We ran optPBE-vdW on beta-CuCNS [No. 186] (-1% biaxial strain in the (10-10) plane) and found that its E(ε) − E(0) is 1.375 meV/atom and its direction-averaged in-plane stress σip (positive for tension) is -1.156 GPa.